{"formula": "Ca₁₀InNb₅O₂₄", "sg": "P1", "xc": "G₀W₀@r²SCAN", "remark": "or more", "m_e* (G0W0, heaviest direction) [m_e]": 50}